G0W0@r2SCAN, with spin-orbit coupling where it matters, at 300 K gives Ra6Zr2Ti3SnO18 (#164) (start: r²SCAN, carriers: holes) a G0W0 hole density-of-states effective mass of 1.53 m_e.
G0W0@r2SCAN, with spin-orbit coupling where it matters, at 300 K gives BiMg2AlTe2 (P3m1) (start: r²SCAN, carriers: holes) a G0W0 hole density-of-states effective mass of 0.45 m_e.
G0W0@r2SCAN, with spin-orbit coupling where it matters, at 300 K gives spinel CdAl2S4 (#227) a G0W0 hole density-of-states effective mass of 5.11 m_e.
G0W0@r2SCAN, with spin-orbit coupling where it matters, at 300 K gives SrIn2AsP (#11) a G0W0 hole density-of-states effective mass of 0.86 m_e.